Al2AsIn2Sb3 (C2) by DFT (r2SCAN) → V/N 30.4 A^3/atom
ordered InSe0.5S0.5 (Imm2), isolated sheet, 2 layers by r2SCAN+D3(BJ) → ⟨dNN⟩ 2.554 Å, thickness between the outermost atoms 13.78 Å, average interlayer distance d 8.366 Å
Ag2AsS3 (Imm2), (010) facet, 5.7 Å film by hybrid DFT (HSE06) → density of states within about 0.2 eV of the Fermi energy 0.070 states/eV per atom
CaCu2GeS4 (I-42m), (100) facet, 11.6 Å film by DFT (r2SCAN) → ionisation energy 5.11 eV
BiSbTi2Zr2 (I4mm) by DFT-PBEsol → enthalpy of formation -0.52 eV atom⁻¹
niobium disulphide (NbS2), isolated sheet by r2SCAN+SOC → work function φ 5.49 eV
PtAuGa2, (110) film, about 9 Å thick (on the ordered crystal's own axes), with Zn for the outermost Ga by DFT-PBEsol → ⟨dNN⟩ 2.506 Å, thickness between the outermost atoms 7.760 Å, minimum distance d_min from a substitution site to any atom in the rest of the slab 2.488 Å
V8GaC4 (P-1), neutral V vacancy (site 1 of 4), 26-atom cell by HSEsol → density of states within about 0.4 eV of the Fermi energy 0.462 states/eV per atom
CoGe2RuSr (I-4m2), (100) facet, 4.1 Å film by hybrid DFT (HSE06) (remark: doubtful: it includes the strain energy of another functional's geometry) → surface formation energy 1.04 J/m2
F6GaNiTl (P312), (11-20) facet, 7.8 Å film by DFT-PBEsol → ionisation energy 6.18 eV
GaMg3Pd12 (P4/mmm), neutral V_Pd (site 4 of 5), 32-atom cell, from the pure elements by r2SCAN+rVV10 → formation energy 1.34 eV
Na2CS3 (C2/c), neutral S-on-C antisite, 36-atom cell, from the pure elements by DFT (r2SCAN) → formation energy -0.11 eV
Ga3La2Pt4Y (C222), neutral Ga_Pt (site 3 of 3), 30-atom cell by hybrid DFT (HSE06) → density of states within about 0.4 eV of the Fermi energy 0.483 states/eV per atom
triiron silicide (Fe3Si) (Fm-3m), Co_Si, 1 in 8 by DFT (r2SCAN) → density of states within about 0.4 eV of the Fermi energy 0.731 states/eV per atom, spin polarization near EF -43.71 %, total spin moment per cell 56.14 μB, maximum atom-resolved spin moment 2.652 μB
AsRhTe, (001) thin film, about 12 Å thick, with Sb for the outermost As by DFT-PBEsol → E_vac − E_CBM 4.63 eV
GaNY3 (R-3m), Al_Ga, 1 in 7 by DFT (r2SCAN) → substitution energy 0.33 eV
Fe3Ni7Pt2 (P4/mmm), Co_Ni (next to 4 Fe and 8 Ni), 1 in 28 by PET-OMat-S (machine-learned potential) → substitution energy 0.13 eV
KTiS2 (R3m), (11-20) surface, 5.3 Å film by TM → work function φ 2.98 eV
AuCu3Sn4Sr2 (P-4m2), neutral V_Sn (site 1 of 3), 30-atom cell, from the pure elements by optB88-vdW (remark: doubtful: it includes the strain energy of another functional's geometry) → formation energy 1.14 eV
IrMn5 (P-62m), (10-10) facet, 3.8 Å film by DFT (r2SCAN) (remark: doubtful) → density of states within about 0.2 eV of the Fermi energy 0.612 states/eV per atom, spin polarization near EF 13.87 %, maximum atom-resolved spin moment 3.599 μB
Al5AsGa3P7 (R3m), Sn_Ga (site 1 of 3), 1 in 9 by AK13 → calculated largest energy gap near the Fermi level 2.183 eV, calculated occupied-unoccupied gap 0.000 eV
ordered Mg0.2Zn0.8Pt (P4/mmm) by DFT-PBEsol → density of states within about 0.2 eV of the Fermi energy 0.215 states/eV per atom, arithmetic mean of the Voigt and Reuss shear moduli 71.29 GPa, Young's modulus (Voigt–Reuss–Hill average) 189.8 GPa, elastic stiffness c11 313.6 GPa, elastic stiffness c12 95.76 GPa, elastic stiffness c13 162.2 GPa
AlRh7 (Fm-3m), Pd_Rh (next to 2 Al and 10 Rh), 1 in 28 by DFT (r2SCAN) → substitution energy 0.18 eV
Al2As3In2Sb (Pmm2), Te_As (site 3 of 3), 1 in 12 by optB88-vdW → calculated occupied-unoccupied gap 0.000 eV
FeMn4Ni5 (C2/m), (100) facet, 11.5 Å film by DFT (r2SCAN) → work function φ 3.81 eV
AgMo7 (C2/m) by WC → density of states within about 0.4 eV of the Fermi energy 0.736 states/eV per atom
In8Mg (I4/mmm) by SOGGA (remark: doubtful) → density of states within about 0.4 eV of the Fermi energy 0.470 states/eV per atom
CaIMgSb (R-3m), isolated sheet, 1 layer by HSE06+D3 → electron band mass 0.25 m_e
Li2CdGeO4 (Pmn21) by LAK → calculated largest energy gap near the Fermi level 3.225 eV, calculated occupied-unoccupied gap 3.225 eV
HKSn (P-1), In_Sn, 1 in 12 by hybrid DFT (HSE06) (remark: doubtful: it includes the strain energy of another functional's geometry) → substitution energy 0.54 eV
Ti2HfCN2 (P-3m1), O substituting for N (site 3 of 3), 1 in 16 by HISS → density of states within about 0.4 eV of the Fermi energy 0.258 states/eV per atom
orthorhombic palladium monosilicide, As_Pd, 1 in 16 by PET-MAD-S 1.6 (machine-learned potential) → substitution energy 2.89 eV